[DFT (PBEsol)] V₂MoRu in Fm3̄m (remark: doubtful): average band velocity magnitude at E_F = 3.076 10⁵ m/s